DFT results

| Crystal | Space group | Case | Theory | Remark | Surface energy γ [J/m²] |
|---|---|---|---|---|---|
| Mg<sub>3</sub>Pt<sub>2</sub>PdGa<sub>3</sub> | P-62m, #189 | (10-10) surface, slab thickness = 12.0 Å | r2SCAN+D3(BJ)-ATM | doubtful: it includes the strain energy of another functional's geometry | 1.48 |
| Ag<sub>3</sub>Te | P6<sub>3</sub>/mmc, #194 | (10-11) surface, slab thickness = 10.6 Å | HSE06 | doubtful: it includes the strain energy of another functional's geometry | 0.17 |
| Sc<sub>5</sub>Pt<sub>4</sub>Ga | P4/mmm, #123 | (110) surface, slab thickness = 4.6 Å | PET-MAD-S 1.6 (machine-learned potential) | - | 1.16 |
| Hf<sub>3</sub>Zr<sub>2</sub>CN<sub>4</sub> | I4mm, #107 | (110) surface, slab thickness = 9.1 Å | HISS | doubtful: it includes the strain energy of another functional's geometry | 1.63 |
| YScCSe | R3m | (11-20) surface, 7.1 Å film | HSE06 | - | 1.27 |
| La<sub>3</sub>RhPt<sub>2</sub>In<sub>3</sub> | P-62m, #189 | (10-10) surface, slab thickness = 19.9 Å | HSE06 | doubtful: it includes the strain energy of another functional's geometry | 1.12 |
| LiRuO<sub>3</sub> | R-3c, #167 | (11-20) surface, slab thickness = 7.6 Å | HSE06 | doubtful: it includes the strain energy of another functional's geometry | 0.73 |
| tetrataenite (FeNi) | - | (110) surface, slab thickness = 5.2 Å | EAM (force field) | - | 1.70 |
| Ga2GeS | I-42d | (110) surface, 11.9 Å film | MACE-MPA-0+D3(BJ) (machine-learned potential) | - | 0.69 |
| MgAgSn | F-43m, #216 | (110) surface, slab thickness = 13.7 Å | GGA-PBEsol | - | 0.88 |
| PtGaGe | F-43m, #216 | (110) surface, slab thickness = 4.2 Å | r2SCAN+SOC | - | 1.04 |
| Nb<sub>4</sub>B<sub>2</sub>SnS | P-6m2, #187 | (11-20) surface, slab thickness = 4.9 Å | r2SCAN+SOC | doubtful: it includes the strain energy of another functional's geometry | 2.43 |
| MgCd<sub>3</sub>STe<sub>3</sub> | R3m, #160 | (11-20) surface, slab thickness = 8.9 Å | PET-OMat-S (machine-learned potential) | - | 0.20 |
| Ti<sub>2</sub>TaMo<sub>6</sub> | C2/m, #12 | (010) surface, slab thickness = 13.2 Å | rMS-RPBEl | doubtful: it includes the strain energy of another functional's geometry | 2.84 |
| Y<sub>3</sub>Sb<sub>2</sub>S | P-3m1, #164 | (10-10) surface, slab thickness = 14.4 Å | LDA | doubtful: it includes the strain energy of another functional's geometry | 1.46 |
| Ti3Ni2 | P4/mmm | (101) surface, 8.7 Å film | r²SCAN | - | 2.19 |
| Ag<sub>5</sub>In<sub>2</sub>Sn<sub>2</sub> | P-1, #2 | (001) surface, slab thickness = 11.2 Å | GGA-PBEsol | - | 0.76 |
| MgZr<sub>4</sub>Cu | P4/mmm, #123 | (101) surface, slab thickness = 12.1 Å | HISS | doubtful: it includes the strain energy of another functional's geometry | 1.91 |
| Ta<sub>3</sub>Au | P4/mmm, #123 | (110) surface, slab thickness = 4.8 Å | r2SCAN+rVV10 | doubtful: it includes the strain energy of another functional's geometry | 2.43 |
| Nb<sub>4</sub>GaGe | P4/mcc, #124 | (101) surface, slab thickness = 10.0 Å | vdW-DF2 | doubtful: it includes the strain energy of another functional's geometry | 1.62 |
| Ti<sub>3</sub>TaMo<sub>8</sub> | Immm, #71 | (001) surface, slab thickness = 4.8 Å | PET-OMat-S (machine-learned potential) | - | 3.38 |
| SmTlSe<sub>2</sub> | R-3m, #166 | (11-20) surface, slab thickness = 4.2 Å | PBEsol+SOC | - | 0.49 |
| SrAgIn | P-62m, #189 | (10-10) surface, slab thickness = 13.5 Å | GGA-PBEsol | - | 0.76 |
| Hf<sub>3</sub>TiPd<sub>2</sub> | P4mm, #99 | (110) surface, slab thickness = 9.1 Å | r²SCAN | - | 1.99 |
| Al<sub>2</sub>AsSb | R-3m, #166 | (010) surface, slab thickness = 9.5 Å | optB88-vdW | doubtful: it includes the strain energy of another functional's geometry | 0.71 |
| Co<sub>2</sub>PtNi<sub>2</sub> | C2/m, #12 | (001) surface, slab thickness = 12.1 Å | PET-OMat-S (machine-learned potential) | - | 2.49 |
| CsNaMgO<sub>2</sub> | C2/c, #15 | (001) surface, slab thickness = 9.7 Å | LDA | doubtful: it includes the strain energy of another functional's geometry | 0.82 |
| ScZrP<sub>2</sub> | P4/mmm, #123 | (110) surface, slab thickness = 7.9 Å | HSE12s | doubtful: it includes the strain energy of another functional's geometry | 0.78 |
| Pt8Ge | I4/mmm | (100) surface, 12.4 Å film | SCAN+rVV10 | doubtful: it includes the strain energy of another functional's geometry | 1.78 |
| ZrNi<sub>4</sub>P<sub>2</sub> | P4<sub>2</sub>/mnm, #136 | (001) surface, slab thickness = 7.1 Å | r²SCAN | - | 2.12 |
| V<sub>5</sub>Al<sub>2</sub> | C2/m, #12 | (100) surface, slab thickness = 13.7 Å | OFR2 | doubtful: it includes the strain energy of another functional's geometry | 2.57 |
| TlCdSbCl<sub>6</sub> | P312, #149 | (11-20) surface, slab thickness = 13.7 Å | SCAN | doubtful: it includes the strain energy of another functional's geometry | 0.14 |